Relaxed structures from a DFT study of Re on Si's site at the Lomer edge dislocation in Si (Fd-3m)

They can include metastable forms and reference structures, such as a clean host or a free molecule. Learned potentials proposed many of the starting structures, and made any amorphous part.

The defect in the dipole's cell (ReSi559, charge -1), relaxed in r2SCAN:
560
Lattice="19.118 -19.3038 -1.9265 19.1181 19.3038 1.9234 0 0 15.3992" pbc="T T T"
Si 29.312 -4.54 -0.054
Si 19.197 -17.245 -0.004
Si 21.214 -15.863 -0.004
Si 17.389 -15.837 -0.002
Si 15.893 -11.677 -0.004
Si 19.63 -11.735 -0.004
Si 23.47 -11.729 -0.004
Si 12.126 -11.554 -0.004
Si 25.448 -10.364 -0.004
Si 10.194 -10.289 -0.003
Si 14.05 -10.29 -0.003
Si 17.783 -10.316 -0.004
Si 21.552 -10.34 -0.005
Si 8.273 -6.468 -0.003
Si 12.115 -6.468 -0.003
Si 15.827 -6.305 -0.003
Si 19.532 -6.189 -0.004
Si 23.402 -6.157 -0.004
Si 27.353 -6.033 -0.004
Si 31.273 -6.034 -0.003
Si 10.194 -5.234 -0.003
Si 6.49 -5.019 -0.003
Si 13.898 -5.019 -0.003
Si 17.579 -4.812 -0.004
Si 21.397 -4.802 -0.004
Si 25.295 -4.733 -0.009
Si 33.33 -4.733 -0.01
Si 9.003 -1.24 -0.003
Si 11.385 -1.24 -0.002
Si 5.409 -0.761 -0.002
Si 14.978 -0.76 -0.003
Si 1.538 -0.705 -0.002
Si 18.852 -0.705 -0.003
Si 22.727 -0.662 -0.005
Si 35.899 -0.662 -0.007
Si 26.653 -0.553 -0.023
Si 31.973 -0.553 -0.023
Si 18.845 -18.589 1.921
Si 17.581 -14.48 1.921
Si 21.394 -14.492 1.921
Si 19.532 -13.102 1.921
Si 23.395 -13.131 1.921
Si 15.825 -12.989 1.922
Si 10.194 -9.008 1.922
Si 14.05 -9.006 1.922
Si 17.784 -8.979 1.921
Si 21.554 -8.95 1.921
Si 25.45 -8.931 1.922
Si 29.313 -8.92 1.921
Si 8.262 -7.743 1.922
Si 12.126 -7.743 1.922
Si 15.894 -7.618 1.922
Si 19.628 -7.557 1.921
Si 23.471 -7.563 1.92
Si 27.373 -7.48 1.919
Si 10.194 -3.988 1.922
Si 6.582 -3.717 1.922
Si 13.806 -3.717 1.922
Si 17.391 -3.455 1.921
Si 21.22 -3.43 1.92
Si 25.172 -3.336 1.917
Si 33.454 -3.336 1.917
Si 29.312 -3.087 1.905
Si 8.505 -2.473 1.922
Si 11.883 -2.474 1.922
Si 4.985 -2.095 1.923
Si 15.403 -2.094 1.921
Si 19.201 -2.049 1.921
Si 23.063 -2.017 1.919
Si 35.562 -2.016 1.918
Si 27.061 -1.881 1.916
Si 31.564 -1.881 1.916
Si 7.939 1.9 1.922
Si 12.449 1.9 1.922
Si 3.937 2.026 1.923
Si 16.452 2.026 1.922
Si 20.31 2.058 1.921
Si 24.103 2.104 1.921
Si 34.523 2.105 1.919
Si 27.625 2.478 1.914
Si 31 2.478 1.915
Si 10.194 3.116 1.922
Si 6.043 3.348 1.922
Si 14.345 3.347 1.922
Si 18.293 3.441 1.922
Si 22.119 3.466 1.923
Si 25.703 3.724 1.921
Si 32.922 3.724 1.921
Si 29.313 3.994 1.92
Si 8.258 7.489 1.922
Si 12.131 7.489 1.922
Si 16.037 7.574 1.923
Si 19.878 7.568 1.922
Si 23.613 7.626 1.921
Si 27.381 7.75 1.92
Si 10.194 8.934 1.921
Si 14.058 8.94 1.922
Si 17.954 8.962 1.922
Si 21.724 8.989 1.921
Si 25.457 9.013 1.921
Si 23.68 12.999 1.921
Si 16.105 13.147 1.922
Si 19.974 13.114 1.922
Si 18.109 14.502 1.921
Si 21.927 14.491 1.922
Si 19.196 -17.246 3.846
Si 21.213 -15.864 3.846
Si 17.389 -15.836 3.846
Si 15.894 -11.676 3.847
Si 19.629 -11.735 3.847
Si 23.469 -11.729 3.846
Si 12.126 -11.553 3.847
Si 25.448 -10.365 3.847
Si 10.194 -10.288 3.847
Si 14.049 -10.29 3.847
Si 17.783 -10.315 3.847
Si 21.552 -10.341 3.846
Si 8.273 -6.468 3.847
Si 12.115 -6.468 3.847
Si 15.827 -6.305 3.847
Si 19.533 -6.189 3.846
Si 23.401 -6.16 3.845
Si 27.354 -6.028 3.842
Si 31.271 -6.028 3.842
Si 10.194 -5.234 3.847
Si 6.49 -5.019 3.847
Si 13.899 -5.019 3.847
Si 17.58 -4.811 3.846
Si 21.398 -4.801 3.845
Si 25.292 -4.732 3.843
Si 33.334 -4.732 3.843
Si 29.313 -4.557 3.837
Si 9.003 -1.24 3.847
Si 11.385 -1.24 3.847
Si 5.409 -0.761 3.848
Si 14.978 -0.761 3.846
Si 1.537 -0.705 3.847
Si 18.852 -0.705 3.847
Si 22.726 -0.664 3.845
Si 35.899 -0.663 3.843
Si 26.664 -0.539 3.842
Si 31.962 -0.539 3.841
Si 7.545 0.549 3.847
Si 12.843 0.549 3.847
Si 3.602 0.672 3.848
Si 16.786 0.672 3.846
Si 20.662 0.714 3.846
Si 24.532 0.773 3.847
Si 34.094 0.773 3.846
Si 30.504 1.25 3.844
Si 28.121 1.25 3.844
Si 10.194 4.577 3.847
Si 6.17 4.746 3.847
Si 14.219 4.745 3.847
Si 18.113 4.811 3.847
Si 21.927 4.823 3.847
Si 25.609 5.026 3.845
Si 33.016 5.026 3.845
Si 29.313 5.241 3.844
Si 8.232 6.041 3.847
Si 12.157 6.041 3.847
Si 16.111 6.171 3.848
Si 19.976 6.201 3.847
Si 23.682 6.314 3.846
Si 27.392 6.476 3.846
Si 31.233 6.476 3.845
Si 21.723 10.325 3.846
Si 25.456 10.298 3.846
Si 14.058 10.371 3.85
Si 17.953 10.353 3.847
Si 16.036 11.741 3.845
Si 19.878 11.746 3.846
Si 23.613 11.685 3.846
Si 12.136 11.823 3.846
Si 22.115 15.848 3.846
Si 18.287 15.874 3.846
Si 20.305 17.255 3.846
Si 18.845 -18.59 5.771
Si 17.579 -14.481 5.771
Si 21.394 -14.493 5.77
Si 19.531 -13.103 5.771
Si 23.394 -13.133 5.77
Si 15.825 -12.989 5.771
Si 10.194 -9.008 5.772
Si 14.05 -9.005 5.772
Si 17.784 -8.979 5.772
Si 21.554 -8.95 5.771
Si 25.452 -8.927 5.771
Si 29.313 -8.919 5.771
Si 8.262 -7.743 5.773
Si 12.126 -7.743 5.772
Si 15.894 -7.618 5.772
Si 19.629 -7.557 5.771
Si 23.471 -7.562 5.771
Si 27.378 -7.473 5.771
Si 10.194 -3.988 5.772
Si 6.582 -3.717 5.772
Si 13.806 -3.717 5.772
Si 17.391 -3.455 5.771
Si 21.219 -3.431 5.771
Si 25.167 -3.337 5.771
Si 33.459 -3.337 5.77
Si 29.313 -3.106 5.77
Si 8.505 -2.473 5.772
Si 11.883 -2.474 5.772
Si 4.985 -2.095 5.773
Si 15.403 -2.094 5.771
Si 19.201 -2.049 5.772
Si 23.06 -2.015 5.771
Si 35.565 -2.015 5.77
Si 27.059 -1.884 5.771
Si 31.567 -1.885 5.77
Si 7.939 1.9 5.772
Si 12.45 1.899 5.772
Si 3.937 2.025 5.772
Si 16.452 2.026 5.772
Si 20.311 2.057 5.771
Si 24.104 2.105 5.772
Si 34.522 2.105 5.77
Si 27.625 2.482 5.77
Si 31 2.481 5.771
Si 10.194 3.115 5.772
Si 6.043 3.347 5.772
Si 14.345 3.346 5.772
Si 18.294 3.44 5.772
Si 22.118 3.467 5.772
Si 25.703 3.726 5.771
Si 32.922 3.726 5.77
Si 29.313 3.998 5.771
Si 8.258 7.489 5.772
Si 12.131 7.489 5.772
Si 16.038 7.573 5.774
Si 19.878 7.569 5.772
Si 23.613 7.627 5.771
Si 27.381 7.75 5.771
Si 10.194 8.934 5.772
Si 14.06 8.938 5.774
Si 17.954 8.962 5.772
Si 21.724 8.989 5.771
Si 25.457 9.014 5.771
Si 23.68 12.999 5.771
Si 16.107 13.143 5.771
Si 19.973 13.114 5.771
Si 18.109 14.503 5.771
Si 21.926 14.492 5.771
Si 19.197 -17.246 7.696
Si 21.214 -15.863 7.695
Si 17.388 -15.837 7.695
Si 15.893 -11.677 7.697
Si 19.629 -11.736 7.696
Si 23.469 -11.73 7.694
Si 12.126 -11.554 7.697
Si 25.447 -10.366 7.694
Si 10.194 -10.289 7.697
Si 14.049 -10.29 7.697
Si 17.782 -10.316 7.697
Si 21.551 -10.341 7.696
Si 8.273 -6.468 7.697
Si 12.115 -6.468 7.697
Si 15.827 -6.305 7.697
Si 19.533 -6.189 7.696
Si 23.401 -6.161 7.696
Si 27.354 -6.027 7.699
Si 31.271 -6.027 7.699
Si 10.194 -5.234 7.697
Si 6.49 -5.019 7.697
Si 13.899 -5.019 7.697
Si 17.58 -4.811 7.696
Si 21.398 -4.801 7.697
Si 25.292 -4.732 7.698
Si 33.334 -4.732 7.698
Si 29.313 -4.557 7.704
Si 9.003 -1.24 7.697
Si 11.385 -1.24 7.697
Si 5.409 -0.761 7.697
Si 14.978 -0.761 7.696
Si 1.537 -0.705 7.698
Si 18.852 -0.705 7.697
Si 22.727 -0.664 7.698
Si 35.899 -0.663 7.696
Si 26.664 -0.54 7.7
Si 31.962 -0.539 7.699
Si 7.545 0.549 7.697
Si 12.843 0.549 7.697
Si 3.602 0.672 7.697
Si 16.787 0.672 7.696
Si 20.662 0.714 7.697
Si 24.532 0.773 7.696
Si 34.094 0.773 7.694
Si 28.121 1.25 7.697
Si 30.504 1.25 7.697
Si 10.194 4.577 7.697
Si 6.17 4.745 7.697
Si 14.219 4.744 7.697
Si 18.114 4.81 7.697
Si 21.927 4.823 7.696
Si 25.609 5.026 7.697
Si 33.016 5.027 7.696
Si 29.313 5.241 7.697
Si 8.232 6.04 7.697
Si 12.156 6.04 7.697
Si 16.113 6.169 7.697
Si 19.976 6.201 7.696
Si 23.682 6.314 7.696
Si 27.392 6.476 7.696
Si 31.233 6.476 7.695
Si 21.723 10.325 7.696
Si 25.456 10.298 7.696
Si 14.055 10.376 7.697
Si 17.953 10.353 7.697
Si 16.036 11.741 7.697
Si 19.877 11.746 7.697
Si 23.613 11.685 7.696
Si 12.129 11.831 7.697
Si 22.115 15.848 7.696
Si 18.288 15.873 7.697
Si 20.306 17.255 7.696
Si 18.845 -18.589 9.621
Si 17.579 -14.482 9.621
Si 21.394 -14.493 9.62
Si 19.53 -13.103 9.621
Si 23.395 -13.132 9.62
Si 15.824 -12.991 9.622
Si 10.194 -9.008 9.622
Si 14.05 -9.005 9.622
Si 17.784 -8.979 9.621
Si 21.554 -8.95 9.62
Si 25.449 -8.932 9.618
Si 29.312 -8.92 9.62
Si 8.262 -7.743 9.622
Si 12.126 -7.743 9.622
Si 15.894 -7.618 9.622
Si 19.628 -7.557 9.621
Si 23.471 -7.563 9.622
Si 27.372 -7.48 9.622
Si 10.194 -3.988 9.622
Si 6.583 -3.717 9.622
Si 13.806 -3.717 9.622
Si 17.391 -3.455 9.621
Si 21.22 -3.43 9.622
Si 25.172 -3.336 9.625
Si 33.454 -3.336 9.624
Si 29.314 -3.087 9.635
Si 8.505 -2.473 9.621
Si 11.883 -2.474 9.622
Si 4.985 -2.095 9.623
Si 15.403 -2.094 9.621
Si 19.201 -2.049 9.621
Si 23.063 -2.017 9.623
Si 35.562 -2.016 9.622
Si 27.062 -1.881 9.626
Si 31.565 -1.881 9.626
Si 7.939 1.9 9.622
Si 12.45 1.899 9.622
Si 3.937 2.025 9.622
Si 16.452 2.025 9.621
Si 20.311 2.057 9.622
Si 24.102 2.104 9.622
Si 34.522 2.104 9.621
Si 27.625 2.478 9.626
Si 31 2.478 9.626
Si 10.194 3.115 9.622
Si 6.043 3.347 9.622
Si 14.345 3.346 9.622
Si 18.294 3.44 9.622
Si 22.118 3.466 9.62
Si 25.703 3.724 9.621
Si 32.921 3.724 9.62
Si 29.312 3.994 9.621
Si 8.258 7.489 9.621
Si 12.131 7.489 9.621
Si 16.038 7.573 9.62
Si 19.878 7.568 9.622
Si 23.613 7.626 9.622
Si 27.381 7.75 9.622
Si 10.194 8.934 9.622
Si 14.059 8.938 9.62
Si 17.955 8.961 9.622
Si 21.724 8.988 9.621
Si 25.457 9.013 9.621
Si 23.679 12.999 9.621
Si 16.107 13.143 9.622
Si 19.973 13.114 9.622
Si 18.109 14.503 9.622
Si 21.926 14.492 9.621
Si 19.197 -17.246 11.546
Si 21.213 -15.863 11.545
Si 17.387 -15.839 11.546
Si 15.893 -11.678 11.546
Si 19.629 -11.735 11.546
Si 23.47 -11.729 11.544
Si 12.126 -11.554 11.547
Si 25.448 -10.364 11.545
Si 10.194 -10.289 11.547
Si 14.05 -10.29 11.546
Si 17.783 -10.316 11.546
Si 21.552 -10.341 11.546
Si 8.273 -6.468 11.547
Si 12.115 -6.468 11.546
Si 15.827 -6.305 11.546
Si 19.532 -6.189 11.546
Si 23.402 -6.157 11.545
Si 27.352 -6.033 11.545
Si 31.273 -6.034 11.545
Si 10.194 -5.234 11.547
Si 6.49 -5.019 11.547
Si 13.898 -5.019 11.546
Si 17.579 -4.812 11.546
Si 21.397 -4.802 11.546
Si 9.003 -1.24 11.546
Si 11.385 -1.24 11.547
Si 5.409 -0.761 11.547
Si 14.978 -0.76 11.546
Si 1.537 -0.705 11.548
Si 18.852 -0.705 11.546
Si 22.727 -0.663 11.549
Si 35.899 -0.661 11.546
Si 7.545 0.549 11.547
Si 12.843 0.549 11.546
Si 3.602 0.672 11.547
Si 16.787 0.672 11.546
Si 20.663 0.713 11.547
Si 24.534 0.772 11.544
Si 34.092 0.772 11.542
Si 28.119 1.234 11.545
Si 30.506 1.234 11.545
Si 10.194 4.577 11.546
Si 6.17 4.745 11.546
Si 14.219 4.745 11.546
Si 18.113 4.811 11.546
Si 21.928 4.821 11.546
Si 25.61 5.024 11.547
Si 33.015 5.024 11.546
Si 29.313 5.239 11.547
Si 8.232 6.041 11.547
Si 12.157 6.04 11.547
Si 16.111 6.171 11.546
Si 19.977 6.2 11.546
Si 23.683 6.312 11.546
Si 27.392 6.474 11.546
Si 31.233 6.475 11.545
Si 21.723 10.325 11.546
Si 25.456 10.298 11.546
Si 14.058 10.372 11.544
Si 17.953 10.353 11.547
Si 16.035 11.741 11.548
Si 19.878 11.746 11.547
Si 23.613 11.685 11.546
Si 12.135 11.823 11.548
Si 22.115 15.849 11.546
Si 18.287 15.874 11.547
Si 20.305 17.255 11.546
Si 25.295 -4.732 11.551
Si 33.33 -4.733 11.551
Si 29.313 -4.54 11.594
Si 26.653 -0.553 11.566
Si 31.973 -0.553 11.564
Si 18.845 -18.59 13.471
Si 17.579 -14.482 13.471
Si 21.395 -14.492 13.47
Si 19.531 -13.103 13.471
Si 23.395 -13.131 13.47
Si 15.824 -12.991 13.471
Si 10.194 -9.008 13.472
Si 14.051 -9.005 13.471
Si 17.784 -8.979 13.471
Si 21.555 -8.948 13.47
Si 25.452 -8.928 13.47
Si 29.313 -8.919 13.47
Si 8.262 -7.743 13.472
Si 12.126 -7.743 13.471
Si 15.894 -7.618 13.471
Si 19.629 -7.557 13.47
Si 23.473 -7.561 13.47
Si 27.375 -7.477 13.471
Si 10.194 -3.988 13.472
Si 6.582 -3.717 13.472
Si 13.806 -3.717 13.471
Si 17.391 -3.455 13.471
Si 21.219 -3.43 13.471
Si 25.178 -3.325 13.471
Si 33.447 -3.325 13.47
Re 29.314 -3.114 13.47
Si 8.505 -2.473 13.471
Si 11.883 -2.474 13.472
Si 4.985 -2.095 13.472
Si 15.403 -2.094 13.471
Si 19.201 -2.05 13.471
Si 23.064 -2.019 13.471
Si 35.562 -2.018 13.469
Si 27.129 -1.926 13.471
Si 31.497 -1.923 13.47
Si 7.939 1.9 13.471
Si 12.45 1.9 13.471
Si 3.937 2.026 13.472
Si 16.452 2.026 13.471
Si 20.311 2.058 13.471
Si 24.104 2.101 13.471
Si 34.522 2.102 13.469
Si 27.628 2.473 13.47
Si 30.997 2.472 13.47
Si 10.194 3.116 13.472
Si 6.043 3.347 13.471
Si 14.345 3.347 13.472
Si 18.294 3.441 13.471
Si 22.12 3.464 13.471
Si 25.706 3.719 13.471
Si 32.919 3.72 13.47
Si 29.313 3.991 13.47
Si 8.258 7.489 13.471
Si 12.131 7.489 13.471
Si 16.037 7.574 13.471
Si 19.878 7.568 13.471
Si 23.613 7.626 13.471
Si 27.381 7.75 13.471
Si 10.194 8.934 13.472
Si 14.058 8.94 13.471
Si 17.954 8.962 13.472
Si 21.724 8.988 13.471
Si 25.457 9.013 13.471
Si 23.68 12.999 13.471
Si 16.105 13.146 13.472
Si 19.974 13.114 13.471
Si 18.109 14.502 13.472
Si 21.927 14.492 13.471
Si 7.545 0.549 15.397
Si 12.843 0.549 15.396
Si 3.602 0.672 15.397
Si 16.787 0.672 15.396
Si 20.662 0.714 15.396
Si 24.535 0.772 15.398
Si 34.092 0.772 15.397
Si 28.12 1.234 15.395
Si 30.507 1.234 15.396
Si 10.194 4.578 15.396
Si 6.17 4.746 15.396
Si 14.219 4.745 15.397
Si 18.113 4.811 15.396
Si 21.928 4.821 15.396
Si 25.61 5.024 15.394
Si 33.015 5.024 15.393
Si 29.313 5.239 15.394
Si 8.232 6.041 15.396
Si 12.157 6.041 15.396
Si 16.111 6.172 15.397
Si 19.977 6.2 15.396
Si 23.683 6.312 15.395
Si 27.392 6.474 15.395
Si 31.233 6.474 15.394
Si 21.722 10.325 15.396
Si 25.456 10.298 15.395
Si 14.055 10.376 15.396
Si 17.952 10.354 15.397
Si 16.034 11.742 15.397
Si 19.877 11.746 15.396
Si 23.613 11.685 15.395
Si 12.132 11.827 15.397
Si 22.115 15.848 15.396
Si 18.287 15.874 15.396
Si 20.306 17.254 15.396
